DFT results

Compound, Symmetry, experimental value, Theory, Remark, Result
L21 AlCo2Mn, -, saturation magnetisation 0.988 T (bulk), r²SCAN, -, max. atomic moment 2.85 μB; spontaneous magnetization 1.06 T; absolute spin polarisation at the Fermi level 39 %; ferromagnetic stabilization energy relative to the lowest competing magnetic order 40 meV per magnetic atom
hexagonal CoGaZr, P-62m, -, r²SCAN, the magnetic order is undecided, max. atomic moment 0.98 μB; spontaneous magnetization 0.07 T; absolute spin polarisation at the Fermi level 6 %; ferromagnetic stabilization energy relative to the lowest competing magnetic order -27 meV per magnetic atom
Mn2Pd6Cu, P42/mnm, -, r2SCAN+rVV10, -, max. atomic moment 4.11 μB; spontaneous magnetization 0.00 T; absolute spin polarisation at the Fermi level 0.00 %; ferromagnetic stabilization energy relative to the lowest competing magnetic order -69 meV per magnetic atom
orthorhombic BiMoO4, Cmcm, -, HSE, -, max. atomic moment 0.27 μB; spontaneous magnetization 0.07 T